crystal & symmetry & system & experiment & functional & formation energy [eV/atom] \\
\hline
Hf9Ta3Re2 & P63/mmc & - & - & r²SCAN & -0.10 \\
Br$_6$K$_2$LiSc & Fm-3m & - & - & r2SCAN+rVV10 & -1.92 \\
O$_6$Pt$_2$Th & P2$_1$/m & - & - & r2SCAN+rVV10 & -1.73 \\
ZrVGe & P4/nmm & - & - & GGA-PBE & -0.68 \\
EuO$_5$TiY & P2$_1$/m & - & - & r²SCAN & -3.51 \\
B$_2$CaOs$_2$ & I4/mmm & - & - & GGA-PBE & -0.24 \\
HfO$_6$W$_2$ & P4$_2$/mnm & spin-unpolarized & - & r²SCAN & -2.50 \\
Bi4Te2S & R-3m & - & - & GGA-PBE & -0.20 \\
BaPtTe & F-43m & - & - & GGA-PBE & -0.82 \\
AgCl$_8$Ta & P2/c & - & - & r2SCAN+rVV10 & -1.14 \\
B$_2$Ba$_3$O$_{12}$Ta$_3$ & P-62m & - & - & r²SCAN & -2.95 \\
CoPO$_4$·H$_2$O & C2/c & - & - & r2SCAN+U & -1.67 \\
ThCr2Si2-type As$_2$BaPd$_2$ & - & - & - & r2SCAN+rVV10 & -0.84 \\
B$_2$NiTa$_2$ & P4/mbm & - & - & GGA-PBE & -0.65 \\
MgV2H7 & I4mm & - & - & r²SCAN & -0.20 \\
GaNa$_3$O$_5$Si & Pna2$_1$ & - & - & r²SCAN & -2.35 \\
BaNNbO$_2$ & Pmc2$_1$ & - & - & r2SCANh & -2.56 \\
BeCs$_2$O$_4$Si & Cm & - & - & r2SCAN+rVV10 & -2.64 \\
BaOTeZn & Cmcm & - & - & HSEsol & -1.73 \\
Mn$_6$NbP$_4$ & P-6m2 & - & - & LDA & -0.65 \\
KAl2I7 & I41 & no spin & - & GGA-PBE & -0.86 \\
Ge$_2$Sb$_2$Se$_2$Te$_3$ & P-3m1 & - & - & r2SCAN+D4 & -0.11 \\
Be$_2$N$_2$Zn & R3m & - & - & HSE & -0.70 \\
F$_2$Hg$_4$O & Cc & - & - & r2SCAN+rVV10 & -0.90 \\
MoNi$_2$O$_5$ & I4$_1$/amd & - & - & r2SCAN+U & -1.48 \\
ClFeO & Cm & - & ClFeO (Pmmn): formation enthalpy -407.1 kJ/mol, or -1.406 eV/atom (298 K) & r2SCAN+U & -1.39 \\
ordered Rb$_{1.5}$Na$_{0.5}$BeF$_4$ & P-3m1 & - & - & GGA-PBE & -3.04 \\
Co$_9$Fe$_2$Gd$_3$Ni$_4$ & P6/mmm & - & - & r²SCAN & -0.12 \\
AlBa$_3$ClS$_4$ & I4/mcm & - & - & GGA-PBE & -2.00 \\
Rh$_3$Sc$_2$Sn$_3$ & P6$_3$/mcm & - & - & r²SCAN & -0.68 \\
vacancy-ordered double perovskite Br$_6$K$_2$Pd & - & - & - & GGA-PBE & -0.96 \\
CdS$_2$Sn & R-3m & - & - & r²SCAN & -0.55 \\